{"compound": "Ca2AgO3", "space_group": "P-1", "method": "r2SCAN with independent particles and HSE06's gap, at long wavelengths", "long-wavelength birefringence in the independent-particle approximation": 2.110, "index of refraction n(λ → ∞) at the independent-particle level": 2.92}
{"compound": "In2BiTe", "space_group": "P4/mmm", "method": "r2SCAN meta-GGA", "atomic volume [Å^3/atom]": 30}